Calculated properties

At the HSE03 level, In4S4TeSe (space group P1) (remark: doubtful: it includes the strain energy of another functional's geometry) shows a mixing energy relative to In₂S₂Se and In₂S₂Te in the C2 structure of 2.593 meV/atom.